First-principles data

formula, system, theory, remark, result
MoCl₅* dissociation to MoCl₄* + Cl* at the (110) surface of molybdenum, -, RPBE//rev-vdW-DF2, this method puts whole depositions too far uphill, "surface reaction energy ΔE, each adsorbate in its own cell -1.34 eV"
a-HfO₂ (6.7 OH/nm²), "reaction [CHO2]* + HfCp(NMe2)3 → NMe2* + [CHO2]Hf(C5H5)(NMe2)2* (HfCp(NMe2)3 = (cyclopentadienyl)tris(dimethylamido)hafnium) at a full inhibitor layer of HCOOH (bound by HCOOH + OH* → CHO2* + H2O; 6.7 per nm²), less one molecule per cell,, 1.19 nm² supercell", ωB97M-V//r2SCAN+rVV10, not checked against measurements; one patch of a glass that a learned potential made, adsorbed-product state energy with respect to the isolated reactants -1.40 eV
dissociation step *CH₃CCH → *CH₃C + *CH on the (110) facet of RhAl terminated by both Al and Rh, -, r2SCAN+rVV10//rev-vdW-DF2, not checked against measurements, "surface reaction energy ΔE, each adsorbate in its own cell 1.49 eV"
the reaction SiH* → H* + Si* on Ru(0001) precovered with 11.8 F per nm², 1.02 nm² cell, optB88-vdW//rev-vdW-DF2, not checked against measurements; an adsorbed state may be short-lived, "surface reaction energy ΔE, each adsorbate in its own cell 0.39 eV"
amorphous SiO2 with 4.1 OH per nm², "reaction O-H* + Hf(NMe2)4 → O-Hf(NMe2)3* + HNMe2 (Hf(NMe2)4 = tetrakis(dimethylamido)hafnium) at a full inhibitor layer of 2,2,6,6-tetramethyl-3,5-heptanedione (enol) (bound by Hthd + OH* → C11H19O2* + H2O; 1.4 per nm²), less one molecule per cell,, 1.45 nm² cell", ωB97M-V//r2SCAN+rVV10, not checked against measurements; one patch of a glass that a learned potential made; other bonds change too; the slab has a lower form, adsorbed-product state energy with respect to the isolated reactants -3.90 eV; ΔEr for non-interacting reactants going to non-interacting products -1.78 eV
the reaction MoO2Cl2* → MoO2Cl* + Cl* on Si-terminated tetragonal MoSi2(112), -, r2SCAN+rVV10//rev-vdW-DF2, this method puts whole depositions too far uphill; the surface itself rearranges, "surface reaction energy ΔE, each adsorbate in its own cell -1.29 eV"
"diamond(111), with one H on each top C atom", "reaction C-H* + MoO2Cl2 → C-MoO2Cl* + HCl (ligand exchange on a hydrogen-ended surface), 0.88 nm² surface cell", HSE06-D3(BJ)//r2SCAN+rVV10 with a ωB97M-V cluster correction, not checked against measurements, "energy change on going from the separated reactants to the separated products 1.40 eV; ΔE_rxn from the separated reactants to the adsorbed products, prior to desorption 1.12 eV; energy required to desorb the gaseous product 0.28 eV"
the reaction SiCl3N(CH3)2* → SiCl2N(CH3)2* + Cl* on Si-terminated Mo3Si(110), -, optB88-vdW//rev-vdW-DF2, "not checked against measurements; an adsorbed state has a lower form, perhaps behind a barrier", "surface reaction energy ΔE, each adsorbate in its own cell -1.05 eV"
the reaction Ti(N(CH3)2)2(NH2)Cl* → Ti(N(CH3)2)2(NH2)* + Cl* on N/Ti-terminated TiN(100), -, RPBE//rev-vdW-DF2, this method puts whole depositions too far uphill, "surface reaction energy ΔE, each adsorbate in its own cell 0.68 eV"
the reaction TiI4* + AlCl2* → AlCl2I* + TiI3* on Al-terminated Al3Ti(110), -, rev-vdW-DF2, this method puts whole depositions too far uphill, "surface reaction energy ΔE, each adsorbate in its own cell -0.16 eV"
N-N bond scission in adsorbed N₂ to give 2 N* on Rh(111), -, RPBE//rev-vdW-DF2, not checked against measurements, "surface reaction energy ΔE, each adsorbate in its own cell 0.13 eV"
reaction Hf(N(CH3)2)(NH2)* → Hf(N(CH3)2)* + NH2* on Hf/N-terminated HfN(100), -, r2SCAN+rVV10//rev-vdW-DF2, this method puts whole depositions too far uphill; the program warned about an electronic state, "surface reaction energy ΔE, each adsorbate in its own cell 1.34 eV"
CCHCHC* dissociation to CCHCC* + H* at the (0001) surface of cobalt, -, rev-vdW-DF2, not checked against measurements, "surface reaction energy ΔE, each adsorbate in its own cell 0.38 eV"
otherwise H-covered Si(001)-2×1, "reaction Cl* + H* → HCl(g) (recombinative desorption) at the two atoms of one dimer (Si-Cl and Sn-H), 2.36 nm² cell", HSE06-D3(BJ)//r2SCAN+rVV10, not checked against measurements, "reaction energy to the separated products 2.29 eV; reaction energy ΔE before by-product desorption, products adsorbed 1.95 eV; energy required to desorb the gaseous product 0.34 eV"
*Ta(CH₃O)₂(NH) + *H → *Ta(CH₃O)(NH) + *CH₃OH step over N-terminated ε-phase TaN(10-11), -, r2SCAN+rVV10//rev-vdW-DF2, this method puts whole depositions too far uphill, "surface reaction energy ΔE, each adsorbate in its own cell 2.06 eV"
elementary step Ta(CH₃CH(CH₂)CH₃)(CH₃)₃Cl* → Ta(CH₃C(CH₂)CH₃)(CH₃)₃Cl* + H* over Al₃Ta(110) with Al termination, -, RPBE//rev-vdW-DF2, this method puts whole depositions too far uphill, "surface reaction energy ΔE, each adsorbate in its own cell 0.83 eV"
clean Cu(111) surface, "reaction [C4H9S]* + Hf(NEtMe)4 → NEtMe* + [C4H9S]Hf(NEtMe)3* (Hf(NEtMe)4 = tetrakis(ethylmethylamido)hafnium) at a full inhibitor layer of butanethiol (bound by BuSH → C4H9S* + ½ H2; 6.1 per nm²), 1.48 nm² supercell", rev-vdW-DF2//r2SCAN+rVV10, "not checked against measurements; a product has no bond to the surface, and might desorb; a surface atom is drawn up, over an unknown barrier; the separated products may be too high", ΔEr for non-interacting reactants going to non-interacting products 3.78 eV
the reaction Ir(acac)* + H* → Ir* + Hacac* on Al/Ir-terminated IrAl(110), "Hacac: acetylacetone (enol), acac: acetylacetonate", RPBE//rev-vdW-DF2, this method puts whole depositions too far uphill, "surface reaction energy ΔE, each adsorbate in its own cell 0.54 eV"
CH₂N* → HCN* + H* on the Al-terminated RuAl(100) surface, -, RPBE//rev-vdW-DF2, not checked against measurements, "surface reaction energy ΔE, each adsorbate in its own cell 0.64 eV"
reaction SiClOC(CH3)(CHC(CH3)(O))* → SiOC(CH3)(CHC(CH3)(O))* + Cl* on Ni/Si-terminated NiSi(010) (axes b < a < c), -, optB88-vdW//rev-vdW-DF2, not checked against measurements, "surface reaction energy ΔE, each adsorbate in its own cell 0.21 eV"
"Si(100)-2×1:Cl, with a single Cl on every dimer atom", "reaction aniline → NHPh* + H* (by N-H scission, opening one of the surface's Si-Si bonds), 1.18 nm² supercell", rev-vdW-DF2//r2SCAN+rVV10, not checked against measurements, "ΔE, separated reactants → adsorbed products, annealed surface 0.19 eV"
a-Si₃N₄ slab terminated by NH₂ (4.3 nm⁻²) and NH (4.3 nm⁻²), "reaction [C2H3O2]* + HfCp(NMe2)3 → NMe2* + [C2H3O2]Hf(C5H5)(NMe2)2 (HfCp(NMe2)3 = (cyclopentadienyl)tris(dimethylamido)hafnium) at a full inhibitor layer of acetic acid (bound by AcOH + NH2* → C2H3O2* + NH3; 4.3 per nm²), less one molecule per cell,, 1.16 nm² supercell", ωB97M-V//r2SCAN+rVV10, not checked against measurements; its edge-sharing tetrahedra may be unusually reactive; one patch of a glass that a learned potential made; the slab has a lower form, adsorbed-product state energy with respect to the isolated reactants -0.94 eV
elementary step BH₂OC(CH₃)(CHC(CH₃)(O))(ads) → acac(ads) + BH₂(ads) on the Ir(111) surface, acac: acetylacetonate, r2SCAN+rVV10//rev-vdW-DF2, not checked against measurements, "surface reaction energy ΔE, each adsorbate in its own cell 0.36 eV"
amorphous InGaZnO4 with 6.9 OH per nm², "reaction O-H* + Ru(tmm)(CO)3 → O-Ru(CO)3(tmm·H)* (Ru(tmm)(CO)3 = tricarbonyl(trimethylenemethane)ruthenium), 1.16 nm² cell", ωB97M-V//r2SCAN+rVV10, not checked against measurements; one patch of a glass that a learned potential made; the slab has a lower form, adsorbed-product state energy with respect to the isolated reactants -0.77 eV